Calculated properties

Calculations on NiY2Ge3 [No. 191] with r²SCAN yield a computed bandgap energy of 0.00 eV.